TaNb$_2$C$_3$ in P$\bar{3}$m1, #164, titanium on the niobium site, 1/8 substitution by rSCAN (remark: doubtful: it includes the strain energy of another functional's geometry) -> substitutional energy -1.1 eV
TaSiC$_2$ in P6$_3$mc, #186 by MACE-MPA-0 (machine-learned potential) -> formation energy 0.0 eV per atom
ordered Al$_{0.75}$In$_{0.25}$N in P$\bar{4}$3m, #215, neutral aluminum vacancy defect, 32-atom supercell by PBE -> total magnetization of the cell 3.001 Bohr magnetons, highest spin moment of any atom 0.406 Bohr magnetons
ordered Cd$_{0.5}$Zn$_{0.5}$Te in P3m1, #156, (11$\bar{2}$0)-oriented surface, 9.0-Å-thick slab by PBE -> calculated E$_g$ 1.7 eV
4H-Ge in P63/mmc, neutral H interstitial, 32-atom cell by PBEsol -> calculated highest occupied to lowest unoccupied eigenvalue gap 0.000 eV
Hf$_3$Nb$_5$N$_8$ in Pmm2, #25, neutral nitrogen vacancy defect (site 1 of 4), 32-atom cell, μ$_i$ = μ$_i$(pure element) by PET-MAD-S 1.6 (machine-learned potential) -> defect formation enthalpy ΔH$_f$ 2.9 eV
ordered Hf$_{0.5}$Ti$_{0.5}$Si$_2$ in F222, #22 by RPBE -> density of states within about 0.4 eV of the Fermi energy 0.346 states/eV per atom
beta-KBiS$_2$, (11$\bar{2}$0)-oriented surface, 6.1-Å-thick slab by LAK -> conduction band minimum below the vacuum level 3.4 eV
GaSe, nanosheet by PBEsol -> mean 2D Young's modulus 71.11 N/m
ordered CdS$_{0.6}$Se$_{0.4}$ in I$\bar{4}$m2, #119 by PBEsol -> cell volume per atom 26 Å^3/atom
InGaS$_3$ in R3c, #161, silicon on the gallium site, 1/8 substitution by r2SCAN (remark: doubtful) -> substitutional energy 1.2 eV
CdZnSe2 in P63mc, under -1.5% of biaxial strain in the (0001) plane (on the ordered crystal's own axes) by PBEsol -> unit-cell edge length a 4.068 Å, c-axis lattice parameter 13.82 Å